Computed values

Compound & Symmetry & System & Method & Remark & Result \\
\hline
VPtSe₄ & C2/m & - & PBE+D3(BJ) & - & electronic DOS in a window of about ±0.2 eV centered on the Fermi energy 0.405 states/eV per atom; spin polarisation near the Fermi level 61.01 %; maximum local spin moment 1.264 μ_B \\
bismuth disulfide (BiS$_2$) & No. 164 & - & r²SCAN+D4 & doubtful: it relaxed to a cell whose proportions differ from the given one's by over 8% & electronic DOS in a window of about ±0.2 eV centered on the Fermi energy 0.798 states/eV per atom; average Fermi velocity 3.839 10⁵ m/s; energy relative to the C2/m phase 278.8 meV atom⁻¹ \\
AgNiAsCl & No. 160 & at the lattice parameters of AgNiPCl & LDA & - & electronic DOS in a window of about ±0.2 eV centered on the Fermi energy 0.562 states/eV per atom; average Fermi velocity 3.311 10⁵ m/s \\
LaNi$_2$Sn$_2$ & No. 139 & at 8 GPa & WC & - & electronic DOS in a window of about ±0.2 eV centered on the Fermi energy 0.774 states/eV per atom \\
bismuth nickel oxide (BiNiO$_3$) & No. 161 & - & r²SCAN & - & electronic DOS in a window of about ±0.2 eV centered on the Fermi energy 0.406 states/eV per atom \\
TiSnS$_4$ & - & freestanding sheet & PBEsol & - & electronic DOS in a window of about ±0.2 eV centered on the Fermi energy 0.134 states/eV per atom \\
Cd$_4$SnSeTe$_4$ & No. 160 & - & LDA & doubtful & electronic DOS in a window of about ±0.2 eV centered on the Fermi energy 0.224 states/eV per atom \\
Ru4Cu3Al3 & C2/m & -1.5% biaxial strain in the (001) plane & LDA & - & electronic DOS in a window of about ±0.2 eV centered on the Fermi energy 0.771 states/eV per atom \\
LaNi$_2$Si$_2$ & No. 139 & - & PBEsol & - & electronic DOS in a window of about ±0.2 eV centered on the Fermi energy 0.802 states/eV per atom \\
TaNbO4 & Cmmm & at 2.5 GPa & PBE & - & electronic DOS in a window of about ±0.2 eV centered on the Fermi energy 0.501 states/eV per atom \\
GeTi & Pm-3m & - & PBEsol & - & electronic DOS in a window of about ±0.2 eV centered on the Fermi energy 1.561 states/eV per atom; average Fermi velocity 2.612 10⁵ m/s \\
Cu$_6$AlGa & No. 25 & - & optB88-vdW & - & electronic DOS in a window of about ±0.2 eV centered on the Fermi energy 0.324 states/eV per atom \\
Cu6CSe & P-6m2 & at 12 GPa & PBEsol & - & electronic DOS in a window of about ±0.2 eV centered on the Fermi energy 0.193 states/eV per atom \\
InGaAsSb & No. 156 & biaxial ε$_∥$ = -1%, (0001) plane & r²SCAN & - & electronic DOS in a window of about ±0.2 eV centered on the Fermi energy 0.090 states/eV per atom \\
Eu2CdZn & P4/mmm & at 2 GPa & PBEsol & doubtful & electronic DOS in a window of about ±0.2 eV centered on the Fermi energy 1.425 states/eV per atom; average Fermi velocity 2.064 10⁵ m/s; spin polarisation near the Fermi level 66.36 % \\
TaMoS$_4$ & No. 6 & - & optB88-vdW & - & electronic DOS in a window of about ±0.2 eV centered on the Fermi energy 0.444 states/eV per atom \\